Task: estimate the PBEsol result for the band of the O-H stretch of hydrogen-bonded OH bonded to Si (the lower in wavenumber of 2 such; one mode per cell) at the reacting site after the step Hf-O-H* + GaMe3 → Hf-O-GaMe2* + CH4 (earlier: HfCl4 binds at O-H and loses Cl as HCl, then H2O replaces the grafted group's Cl with OH, releasing HCl (three times)) on α-cristobalite SiO₂(101) surface with 4.9 single silanol groups per nm² (1.6 nm² supercell) (remark: such values missed their lab check in r2SCAN+rVV10; the product may have lower forms).
Answer: ν̃_harm 2812 cm-1